Calculations on the reaction [C2H3O2]* + Mo(CO)6 → [C2H3O2]Mo(CO)5* + CO at a full inhibitor layer of acetic acid (bound by AcOH → C2H3O2* + ½ H2; 5.6 per nm²), less one molecule per cell, on bare TiN(100) (1.78 nm² cell, gas at 10 Pa) with transition-state theory on r2SCAN+rVV10 (remark: not checked against measurements; an upper limit; other bonds change too; with estimated vibrations) yield a log k_b (base 10, backward reaction, s⁻¹) at 250 °C of 10.2.

Calculations on the reaction MoO2(acac)2 → C10H13MoO6* + H* (by C-H scission; MoO2(acac)2 = bis(acetylacetonato)dioxomolybdenum) on bare ruthenium(0001) (1.57 nm² cell, gas at 10 Pa) with transition-state theory on optB88-vdW//r2SCAN+rVV10 (remark: r2SCAN+rVV10 missed its lab check on sticking probabilities; a structure isn't fully relaxed) yield a log k_b (base 10, backward reaction, s⁻¹) at 250 °C of 4.9 and a log10 of the reaction probability per surface collision at 250 °C of 0.0.

Calculations on the reaction C4H11O3Si* + H2O → Si(nBu)(OH)3 + OH* at a full inhibitor layer of butyltrihydroxysilane (bound by Si(nBu)(OH)3 → SiC4H11O3* + ½ H2; 5.4 per nm²) on bare copper(111) (1.48 nm² cell, gas at 10 Pa) with transition-state theory on optB88-vdW//r2SCAN+rVV10 (remark: r2SCAN+rVV10 missed its lab check on layers' densities and losses; a higher saddle may lie on the way; a lower path may exist) yield a log k_b (base 10, backward reaction, s⁻¹) at 250 °C of 12.7 and a log10 of the reaction probability per surface collision at 250 °C of -10.4.

Calculations on the reaction Hf(NO3)4 → HfN4O12* (with its ring open) at a full inhibitor layer of aniline (bound by aniline → C6H6N* + ½ H2; 2.7 per nm²) on bare tungsten(110) (1.48 nm² cell, gas at 10 Pa) with transition-state theory on optB88-vdW//r2SCAN+rVV10 (remark: not checked against measurements; from a constrained structure, not a true saddle; the inhibitors move aside, over an unknown barrier; with estimated vibrations) yield a log k_b (base 10, backward reaction, s⁻¹) at 250 °C of -8.7 and a log10 of the reaction probability per surface collision at 250 °C of 0.0.